Calculated properties

Task: estimate the PBE0-D3(BJ)//ωB97X-D3(BJ) result for the pre-reaction complex of the gas-phase protolysis BBr₃ + CH₃CH(CH₃)OH → BBr₂OCH(CH₃)₂ + HBr (singlet) (remark: not checked against measurements).
Answer: enthalpy at 298 K relative to the separated reactants -66.7 kJ/mol

Task: estimate the LDA result for Pca2₁ HfO₂ with 12.5% Gd on cation sites, compensated by vacancies on 3.12% of O sites ((111) film at 0% biaxial strain, one quasi-random Hf28Gd4O62 cell, single domain, axis 1 the long one and 3 along the polarization as counted from fluorite) (remark: not checked against measurements).
Answer: piezoelectric constant d33,f of a clamped film (along its normal) 0.26 pm/V

Q: What does HSE give for interstitial O near the interface of SiO2 on the polar faces of 4H-SiC (model 3) (5.6 Å into the 4H-SiC from interface 1, the Si face, (0001), of 4H-SiC against SiO2, bonded to 1 C + 2 Si at charge +2, bonded to 4 Si at charge -2, Fermi level at the VBM of 4H-SiC, against O2 molecules) (remark: one site in one model; its depth differs with its charge; not checked against measurements)?
A: The formation energy (charge +2) is 0.91 eV, the formation energy (charge +1) is 0.66 eV and the formation energy (charge -2) is 6.30 eV.

Task: estimate the LAK with a full core hole on r²SCAN geometries result for an O atom (neighbours Zn at 1.90 Å (which has 3 O), Zn at 1.91 Å (3 O), Zn at 1.98 Å (5 O), In at 2.23 Å (5 O); 3.08 Å from the defect) at an O vacancy (charge +2; the missing O was bonded to 4 Zn; nearest metals Zn at 2.5 Å, Zn at 2.6 Å, Zn at 2.6 Å, Zn at 2.9 Å and Zn at 3.0 Å) in amorphous In-Ga-Zn-O (In:Ga:Zn = 5:1:6) (remark: such values missed their lab check; a learned potential made the glass).
Answer: shift of the onset of the O K-edge absorption (relative to the same atom without the defect) 0.03 eV and shift of the centroid of the O K-edge absorption (relative to the same atom without the defect) 0.12 eV

Task: estimate the PBEsol on r²SCAN geometries result for Ni impurity in zirconium disilicide [Cmcm] (rich limits set by the pure elements or spontaneous vacancies, ignoring other compounds) (remark: not checked against measurements).
Answer: equilibrium activation energy of diffusion as an interstitial, from its most stable site (Zr-rich) 3.07 eV and equilibrium activation energy of diffusion as an interstitial, from its most stable site (Si-rich) 3.07 eV

Q: What does r²SCAN-D4/SMD//B3LYP-D4 give for the aqueous cleavage of the Si-Ge bond of SiH(OH)2-GeH3 (a cluster model of SiGe) by acid hydrolysis with H3O⁺ (3 further explicit waters, etchant at 1 mol/L, direct path with no adduct) (remark: this method missed its lab check; probably too high, as the hydronium must stay beside the bond; ωB97M-V's barriers for Ge and SiGe are far above those from measured etch rates)?
A: The Gibbs energy barrier at 25 °C (largest rise from the reactants or any minimum reached first) is 114.6 kJ/mol and the log10 of the Eyring rate per bond in s⁻¹ (25 °C, 1 mol/L of etchant) is -7.3.

Q: What does r²SCAN+rVV10 give for a shorted capacitor of polar (Pca21) Hf0.5Zr0.5O2 (001) between Mo(110) electrodes (8 cation planes thick, ordered alloy, bcc Mo strained to fit the film, abrupt single-domain model, polarization counted from cubic fluorite, with Ru in place of the metal of the electrode's first plane at its top interface, polarized away from the top interface, planes counted from the interface that the polarization points away from) (remark: not checked against measurements)?
A: The density of states at the Fermi level in cation plane 7 is 0.0077 per eV per cation and the density of states at the Fermi level in cation plane 8 is 0.15 per eV per cation.

Task: estimate the HSE result for Ga on Al's site next to Li on Al's site in wurtzite AlN [P63mc] (charge -1, spin 1/2, about Cs symmetry, nucleus: N with 2 Al at 1.88 Å, 1 Ga at 1.93 Å and 1 Li at 2.36 Å, with the most spin).
Answer: principal ¹⁴N hyperfine value (smallest in size) -10.2 MHz, principal ¹⁴N hyperfine value (middle in size) -10.7 MHz, principal ¹⁴N hyperfine value (largest in size) 95.1 MHz and core-polarization part of the isotropic ¹⁴N hyperfine coupling -35.0 MHz

Task: estimate the HSE06-D3(BJ)//r²SCAN+rVV10 with a CCSD(T) cluster correction result for the reaction O-SiH3* + MeOH → O-SiH2(OMe)* + H2 (co-reactant's ligand exchange; following O-H* + SiH3(NiPr2) → O-SiH3* + HNiPr2; the grafted Si is bonded to one O of the surface) on hydroxylated α-cristobalite SiO₂(101) (single silanols, 4.9 OH/nm²) (1.63 nm² cell) (remark: not checked against measurements).
Answer: adsorption energy before reaction (negative if bound) -0.74 eV, reaction energy (from the separated reactants to the separated products) -1.27 eV, reaction energy (from the separated reactants to the adsorbed products, before desorption) -1.34 eV and desorption energy of the gaseous product 0.07 eV

Task: estimate the PBE0-D3(BJ)/SMD//B3LYP-D4 with no outer waters result for the 2-electron reduction of aqueous [AsO₂(C₂O₄)(OH)]²⁻, with uptake of 2 H⁺, to [AsO(C₂O₄)(OH)]²⁻ and H₂O (ligand, in any protonation state: oxalate) (remark: the same calculation in ωB97M-V/SMD missed its lab check; the method's mean absolute error on like measurements is 0.38 V).
Answer: standard reduction potential vs SHE 0.45 V

Q: What does r²SCAN+rVV10 give for a neutral Si atom on In's site in clean InP(110) (1.47 nm² cell)?
A: The Bader charge of the Si atom (in the top atomic layer) is 1.45 e, the Bader charge of the Si atom (in the second atomic layer) is 1.97 e, the Bader charge of the Si atom (in the third atomic layer) is 1.92 e, the Bader charge of the Si atom (in the fourth atomic layer) is 1.95 e and the Bader charge of the Si atom (in the sixth atomic layer) is 1.66 e.

Task: estimate the transition-state theory with Eckart tunneling on ωB97M-V//ωB97X-D3(BJ) result for the gas-phase abstraction Ir(Me-amd)(CO)2 + Cl → Ir(CH3NC(CH2)NCH3)(CO)2 + HCl (Me-amd: N,N'-dimethylacetamidinate) (remark: not checked against measurements; overstated, as the saddle lies below the reactants; the pair may be trapped as a complex).
Answer: log10 of the reaction probability per collision (100 °C, high-pressure limit) -1.0, log10 of the reaction probability per collision (200 °C, high-pressure limit) -1.5, log10 of the reaction probability per collision (300 °C, high-pressure limit) -1.7 and log10 of the reaction probability per collision (400 °C, high-pressure limit) -1.9

Q: What does rev-vdW-DF2 give for solid Os(cod)(C7H7F) (C7H7F has SMILES Cc1ccc(F)cc1) (molecular crystal, space group P21/c, 4 formula units per primitive cell, hypothetical packing copied from the Ru analogue, an ordered model of a disordered crystal)?
A: The density is 2.238 g/cm³, the lattice constant along the unique axis is 8.345 Å and the lowest optical phonon wavenumber at Γ is 26 cm-1.

Q: What does LDA give for the RP-type layered perovskite Sr₄Zr₃O₁₀ ((001) film at -2% biaxial strain, space group P21/c, the ideal Ruddlesden-Popper cell's axes a ≤ b) (remark: the same calculation in PBEsol on the r2SCAN+rVV10 structure missed its lab check; the Ruddlesden-Popper cell can't hold tilts that may lower it)?
A: The optical permittivity along a is 4.48, the optical permittivity along b is 4.48 and the optical permittivity along c is 4.44.

Q: What does r²SCAN give for an H atom (neighbours Ga at 1.55 Å (which has 4 O), In at 2.02 Å (6 O); nearest O at 2.23 and 2.39 Å) at interstitial H (charge -1; as H on metal; nearest metals Ga at 1.5 Å, In at 2.0 Å, In at 2.8 Å, Ga at 3.1 Å and In at 3.5 Å) in amorphous In-Ga-O with In:Ga = 1:1 (remark: such values missed their lab check, which had only other elements; a learned potential made the glass; usually not the lowest form at this charge)?
A: The quadrupole coupling C_Q of ²H is 0.103 MHz and the field-gradient asymmetry η is 0.11.

Task: estimate the PBEsol at r²SCAN's lattice result for the Mg–C complex (MgB–CN) in zinc-blende boron nitride (charge -1, C3v symmetry).
Answer: mean distance from C to 3 B neighbours (for the defect's C) 1.530 Å